Q: What does DD-r2SCAN give for the (Bi_Si–C_Si) defect complex in diamond cubic Si (net magnetization 1 μB (q = 0), 0 μB (q = -1)) (remark: such barriers missed their lab check, and real ones can be far lower)?
A: The Marcus electron-capture barrier, q = 0 is 0.00 eV and the Marcus hole-capture barrier, q = -1 is 1.39 eV.

Task: estimate the HSE06 result for the (Ag_Zn–Va_O) defect complex in wurtzite ZnO (net magnetization 1 μB (q = +2), 0 μB (q = +1)) (remark: one vibration describes it poorly; from an extrapolated curve; such barriers missed their lab check, and real ones can be far lower).
Answer: Marcus electron-capture barrier, q = +2 0.55 eV and Marcus hole-capture barrier, q = +1 0.12 eV